Computed values

We ran DFT-LDA on a sheet of GeSb2Se4 in R3m (1 layer) (remark: doubtful) and found that its electron affinity is 5.67 eV.
We ran DFT (PBEsol) on a sheet of ScBi3S2Se2Te2 (remark: doubtful) and found that its electron affinity is 4.81 eV.
When the (111) surface of cubic SrF2 in Fm-3m (9.9 Å film) is calculated with HSE06@PBE, the electron affinity is 1.10 eV.
We ran vdW-DF on a sheet of WMoS2Se2 in Pm (3 layers) (remark: doubtful) and found that its electron affinity is 5.59 eV.